## monoclinic SrP$_{2}$O$_{6}$ (Cc)
r²SCAN results
magnetization M: 0.0 Bohr magnetons per atom

## monoclinic potassium osmium oxide (KOs$_{2}$O$_{6}$) (C2/m)
GGA-PBE results
magnetization M: 0.0 Bohr magnetons per atom

## monoclinic CrCO$_{3}$ (C2/m)
r2SCAN+U results
magnetization M: 0.0 Bohr magnetons per atom

## trigonal FePdTeO$_{6}$ (P312)
r2SCAN+U results
magnetization M: 0.0 Bohr magnetons per atom

## rhombohedral MgTeO$_{3}$ (R$\bar{3}$)
r2SCAN+rVV10 results
magnetization M: 0.0 Bohr magnetons per atom

## tetragonal lithium silver sulfide (LiAgS) (P4$_{2}$/ncm)
r²SCAN results
magnetization M: 0.0 Bohr magnetons per atom

## cubic strontium lutetium tantalum oxide (Sr$_{2}$LuTaO$_{6}$) (Fm$\bar{3}$m)
r2SCANh results
magnetization M: 0.0 Bohr magnetons per atom

## AgBaO3 (Pm-3m)
r²SCAN results
magnetization M: 0.0 Bohr magnetons per atom

## orthorhombic cesium chromium oxide (Cs$_{2}$CrO$_{2}$) (Cmcm)
r²SCAN results
magnetization M: 0.0 Bohr magnetons per atom

## cubic HfVFe$_{2}$ intermetallic (Fm$\bar{3}$m)
GGA-PBEsol results
magnetization M: 0.2 Bohr magnetons per atom

## hexagonal ordered Zr$_{0.875}$Ti$_{0.125}$ (P$\bar{6}$m2)
r²SCAN results
magnetization M: 0.0 Bohr magnetons per atom

## monoclinic Lu(OH)Br$_{2}$ (P2$_{1}$/m)
r2SCAN+D4 results
magnetization M: 0.0 Bohr magnetons per atom

## tetragonal barium lanthanum copper oxide (BaLa$_{2}$Cu$_{2}$O$_{6}$) (I4/mmm)
r²SCAN results
magnetization M: 0.0 Bohr magnetons per atom

## tetragonal potassium gallium fluoride (KGaF$_{4}$) (I$\bar{4}$2m)
r2SCAN+rVV10 results
magnetization M: 0.0 Bohr magnetons per atom

## orthorhombic SiO$_{2}$N (Imma)
r²SCAN results
magnetization M: 0.0 Bohr magnetons per atom

## orthorhombic La$_{4}$O$_{4}$Se$_{3}$ (Amm2)
r²SCAN results
magnetization M: 0.0 Bohr magnetons per atom